Formula & Functional & Remark & Result \\
\hline
isolated Zr adatom at the A-type step (square microfacet) of Al(111) & transition-state theory on PBEsol with r2SCAN+rVV10's prefactor & the same calculation in r2SCAN+rVV10 missed its lab check on barriers; the adatom is metastable, as it's lower once it enters or rearranges the surface & Γ_hop per path on the terrace at 25 °C 5.4e+09 s⁻¹; Γ_hop per path on the terrace at 100 °C 1.8e+10 s⁻¹; Γ_hop per path on the terrace at 250 °C 6.9e+10 s⁻¹ \\
single tantalum adatom at the B-type step edge, with its triangular microfacet, on hafnium (0001) & transition-state theory on PBEsol & the same calculation in r2SCAN+rVV10 missed its lab check on barriers; the search for paths was incomplete; the adatom is metastable, as it's lower once it enters or rearranges the surface; a saddle lies slightly off the traced path; the saddle is unconfirmed; only a scale, as the barrier is under 3 kT & Γ_hop per path on the terrace at 25 °C 2.1e+11 s⁻¹; Γ_hop per path on the terrace at 100 °C 3e+11 s⁻¹; Γ_hop per path on the terrace at 250 °C 4.6e+11 s⁻¹; Γ_hop per path on the terrace at 400 °C 5.7e+11 s⁻¹ \\
isolated Pt adatom at the A-type step (square microfacet) of Pd(111) & transition-state theory on RPBE with PBEsol's prefactor & the same calculation in r2SCAN+rVV10 missed its lab check on barriers; the adatom is metastable, as it's lower once it enters or rearranges the surface; the slab's magnetism may be an artefact; only a scale, as the barrier is under 3 kT & Γ_hop per path on the terrace at 250 °C 9.8e+10 s⁻¹; Γ_hop per path on the terrace at 400 °C 1.9e+11 s⁻¹ \\
a single Au adatom at a B step (with a triangular microfacet) of Ag(111) & transition-state theory on RPBE with r2SCAN+rVV10's prefactor & the same calculation in r2SCAN+rVV10 missed its lab check on barriers; only a scale, as the barrier is under 3 kT & Γ_hop per path on the terrace at 100 °C 1e+11 s⁻¹; Γ_hop per path on the terrace at 250 °C 2.1e+11 s⁻¹; Γ_hop per path on the terrace at 400 °C 3e+11 s⁻¹ \\
single zinc adatom at the B-type step edge, with its triangular microfacet, on gold (111) & transition-state theory on r2SCAN+rVV10 & this method missed its lab check on barriers; only a scale, as the barrier is under 3 kT & Γ_hop per path on the terrace at 250 °C 1.3e+11 s⁻¹; Γ_hop per path on the terrace at 400 °C 2.4e+11 s⁻¹ \\
single manganese adatom at the B-type step edge, with its triangular microfacet, on platinum (111) & transition-state theory on r2SCAN+rVV10 with PBEsol's prefactor & this method missed its lab check on barriers; the slab's magnetism may be an artefact & Γ_hop per path on the terrace at 25 °C 3.7e+09 s⁻¹; Γ_hop per path on the terrace at 100 °C 1.4e+10 s⁻¹; Γ_hop per path on the terrace at 250 °C 6.1e+10 s⁻¹ \\